Simulation summary

formula; space group; theory; renormalised Coulomb pseudopotential (phonon energy 25 meV)
TiV2N; P4/nmm; a calculation of the electrons' pair interaction (RPA screening on LDA's bands, with Morel-Anderson retardation); 0.10
orthorhombic CuSnZr; Pnma, no. 62; a calculation of the electrons' pair interaction (RPA screening on LDA's bands, with Morel-Anderson retardation); 0.09